polar orthorhombic HfO₂ (space group 29) with cation-site Y at 6.25% and compensating O vacancies on 1.56% of the O sublattice ((001) film at +2% biaxial strain, one quasi-random Hf30Y2O63 cell, uniform polarization reversal through the tetragonal structure) was studied in r²SCAN+rVV10 (remark: the tetragonal structure is no minimum here, so the path may pass by others), where its mean travel of the anions relative to the cations equals 0.496 Å and its effective charge of an anion over its travel equals -1.86 e.
One impact of a neutral 25 eV Ar atom on fluorinated monoclinic HfO2(-111), with 18.3 F per nm², after adding 3.1 HF per nm² (incident along the normal, aimed at a point 0.1 Å from the highest Hf atom, on a line that passes 0.82 Å from F 1.7 Å above the top and 0.10 Å from Hf at the top, slab at 0 K, depths below the host's highest atom, negative above it) was studied in r²SCAN molecular dynamics (remark: the total energy wasn't well conserved; one trajectory, not a mean), where its kinetic energy of the projectile (at 53 fs) equals 5.11 eV, its kinetic energy of the projectile (at 64.9 fs) equals 5.55 eV, its kinetic energy of the projectile (at 76.9 fs) equals 5.58 eV and its kinetic energy of the projectile (at 88.9 fs) equals 5.54 eV.
Within RPBE, Au at the coincidence interface of Mo(110) with N-terminated TiN(111) (one solute atom per 0.98 nm², matched at 14:13 surface cells, rotated by 0.8°, TiN strained by 0.2% and -2.7%) (remark: not checked against measurements; an idealized interface, with no sites tried inside the TiN) is found to have a segregation energy from a substitutional site in bulk Mo (negative if bound) (most stable site) of -0.78 eV.
a single Pd atom adsorbed on clean AlN(101̄0) was studied in r²SCAN+rVV10, where its distance to the nearest Al atom (at the easiest hop's saddle) equals 2.40 Å, its height above the clean surface's outermost atom (at the easiest hop's saddle) equals 1.41 Å, its Bader charge (at the easiest hop's saddle) equals -0.27 e and its magnitude of its Hirshfeld spin moment (at the easiest hop's saddle) equals 0.00 μB.
Within rev-vdW-DF2, an ordered monolayer of the phosphonic acid C11H26NO3P (R-PO(OH)2 → RPO3H* + ½ H2, R = 11-aminoundecyl) on clean Al(111) single-crystal surface (4.15 molecules per nm², 2 per cell) is found to have a number of gauche bonds in the tails of 0 per cell, a mean number of bonds to the surface of 2 per molecule and a mean bond length from the molecule's O to the surface's Al of 1.95 Å.
Within PBE0-D3(BJ)//ωB97X-D3(BJ), the pre-reactive complex for the protonolysis reaction NiClF + HF → NiF₂ + HCl in the gas phase (triplet) (remark: not checked against measurements) is found to have an enthalpy at 298 K relative to the separated reactants of -52.4 kJ/mol.
An H atom (neighbours Ga at 1.74 Å (which has 3 O), Ga at 1.74 Å (3 O); nearest O at 2.64 and 2.65 Å) at an O vacancy holding one H (charge +1; as H on metal; the missing O was bonded to 2 Ga and 1 Zn; nearest metals Ga at 1.9 Å, Ga at 2.0 Å, Zn at 2.6 Å, Zn at 3.0 Å and Zn at 3.4 Å) in a-GaZnO (Ga:Zn = 1:5) was studied in DFT-r2SCAN (remark: such values missed their lab check, which had only other elements; a learned potential made the glass), where its quadrupole coupling C_Q of ²H equals 0.058 MHz and its field-gradient asymmetry η equals 0.45.
Within r²SCAN+rVV10, a C atom (in C6H17HfN3; bonded to 3 H and N; 3.3 Å above the adsorbate-free surface's top heavy atom; one of 2 alike) of reacted Hf(NMe2)4 (split into C6H17HfN3 (on N and Si), H (on N) and C2H6N (on Si)) on bare β-Si₃N₄ (101̄0) surface (coverage 0.76 per nm²) (remark: other products may be lower) is found to have a shortest bond length C-H of 1.09 Å, a longest bond length C-H of 1.10 Å and a bond length C-N of 1.45 Å.
Within ωB97M-V/SMD//B3LYP-D4, water-induced rupture of the Si–Si bond in the model SiGe cluster Si(OH)₃-Si(SiH₃)(GeH₃)₂ in aqueous medium (3 further explicit waters, in pure water, associative path) (remark: this method missed its lab check) is found to have a Gibbs energy of the reactant complex relative to the separated reactants (25 °C) of 5.0 kJ/mol, a Gibbs energy of the first transition state relative to the separated reactants (Si-O forms, 25 °C) of 54.6 kJ/mol, a Gibbs energy of the first intermediate relative to the separated reactants (adduct, 25 °C) of 46.7 kJ/mol, a Gibbs energy of the second transition state relative to the separated reactants (Si-Si breaks and H transfer, 25 °C) of 83.9 kJ/mol, a Gibbs energy of the second intermediate relative to the separated reactants (with the bond broken and a new group on the center, 25 °C) of 45.9 kJ/mol and a Gibbs energy of the product complex relative to the separated reactants (25 °C) of -87.1 kJ/mol.
the reaction SiHN(CH3)2* → N(CH3)2* + SiH* on Ni/Si-terminated NiSi(010) (axes b < a < c) was studied in harmonic transition-state theory on optB88-vdW//rev-vdW-DF2 (remark: the same calculation in rev-vdW-DF2 missed its lab check on barriers), where its log10 of the forward rate constant in s⁻¹ (200 °C) equals 10.4, its log10 of the forward rate constant in s⁻¹ (300 °C) equals 11.0, its log10 of the forward rate constant in s⁻¹ (400 °C) equals 11.4 and its log10 of the backward rate constant in s⁻¹ (300 °C, per site at unit coverages) equals 11.8.
a near-interface V_S–N defect in an a-HfO₂/ML WS₂ stack (1.5 Å into the monolayer WS2 from interface 1) was studied in HISS (remark: one site in one model; one charge is only metastable; the same calculation in HSE06 missed its lab check), where its transition level above valence band of monolayer WS2 (+1/0) equals -0.04 eV.
Within ωB97M-V//r²SCAN+rVV10, AsH3 adsorbed on a free monolayer of MoS2, with one top S in 16 missing (coverage 0.72 per nm², intact) (remark: not checked against measurements) is found to have an adsorption energy (negative if bound) of -0.32 eV.
The band of the Mo-Cl stretch of Cl bonded to Mo (one mode per cell) at the reacting site after the step O-MoCl4* + H2O → O-MoCl3(OH)* + HCl (earlier: MoCl5 binds at O-H and loses Cl as HCl) on (101) surface of α-cristobalite SiO₂ with 4.9 Q³ silanols/nm² (1.6 nm² cell) was studied in r²SCAN+rVV10 (remark: such values missed their lab check in r2SCAN+rVV10; the product may have lower forms; less sure, as it couples to atoms that were held), where its harmonic wavenumber equals 415 cm-1 and its harmonic wavenumber with D in place of H equals 416 cm-1.
Within ωB97X-D3(BJ), an intermediate of the gas-phase protolysis Pt(CH3)2CpI + HI → Pt(CH3)CpI2 + CH4 (singlet, whose only reacting bonds are the old Pt-C and the new H-C) is found to have an entropy at 298 K and 1 bar relative to the separated reactants of -133.0 J/(mol K), a Pt-H distance (additional bond between the two reactants) of 1.89 Å, a Pt-H Mayer bond order (additional bond between the two reactants) of 0.21 and a total Hirshfeld charge on the first reactant's atoms of 0.64 e.
Within r²SCAN molecular dynamics, one impact of a neutral 25 eV Ar atom on OH-terminated Si(111) (incident along the normal, aimed at a point 0.1 Å from the highest Si atom, on a line that passes 0.70 Å from H 2.1 Å above the top and 0.18 Å from O 1.7 Å above the top, slab at 0 K) (remark: not checked against measurements; a longer run might end differently; one trajectory, not a mean) is found to have a number of the slab's bonds left broken (between the atoms that remain, after relaxing) of 6 and a number of new bonds in the slab (between the atoms that remain, after relaxing) of 9.
SiH₃Cl* dissociation to SiH₂Cl* + H* on the (110) face of Si-terminated Mo₃Si carrying 3.7 N(CH₃)₂ per nm² (1.35 nm² cell) was studied in RPBE//rev-vdW-DF2 (remark: the layer rearranges into a higher form than its reference, and a lower one may exist; the search may have missed a lower arrangement of the layer), where its reverse activation barrier from the separately adsorbed products equals 0.32 eV, its energy of the transition state relative to the gas-phase reactant equals 0.17 eV and its energy of the transition state less that on the clean surface, both relative to the gas equals 0.91 eV.